Calculated properties

* Pt [Fm-3m, #225], interstitial C (Cᵢ) diffusion, CH₄ and H₂ partial pressures of 1 bar each, dilute-solution approximation, compound formation neglected: r2SCAN+rVV10 + harmonic transition-state theory on rescaled r2SCAN geometries and vibrations (remark: the same calculation in r2SCAN missed its lab check on diffusivities; run without spin, though r2SCAN would give the crystal moments) log10 permeability in atoms/(m·s) at 100 °C -21.8, log10 permeability in atoms/(m·s) at 400 °C 0.4, log10 permeability in atoms/(m·s) at 800 °C 10.9
* a-SiO₂ surface at a coverage of 4.1 Si-CH₃ nm⁻², etch step (*O)2Si(CH3)2 + HCl(g) → (*O)2SiCl(CH3) + CH4(g) (HCl replacing CH3), cleavage of the 1.84 Å bond of the Si initially coordinated by O at 1.64 and 1.65 Å and C at 1.84 and 1.85 Å, cell area 1.45 nm²: transition-state theory on RPBE//r2SCAN+rVV10 (remark: r2SCAN+rVV10 missed its lab check on barriers; may include the release of crowding strain; one patch of a glass that a learned potential made; one site of one small amorphous model) log base 10 of the number of barrier crossings per second per open site from the gas at 25 °C and 1 Torr -33.0, log base 10 of the number of barrier crossings per second per open site from the gas at 250 °C and 1 Torr -17.8, log base 10 of the number of barrier crossings per second per open site from the gas at 600 °C and 1 Torr -9.7